Calculated properties

| compound | method | theoretical band gap [eV] |
|---|---|---|
| CuAu-I GaAlAs₂ | G0W0 with spin-orbit coupling | 2.03 |